Simulation summary

| Compound | Space group | Case | Functional | Surface energy [J/m2] |
|---|---|---|---|---|
| TaWC2 | C2/m | (010) surface, 7.8 Å film | PET-MAD-S 1.6 (machine-learned potential) | 2.99 |
| delta-Al3Ni2 | P-3m1, trigonal | (0001) surface plane, d_slab = 9.8 Å | DFT-PBE | 1.68 |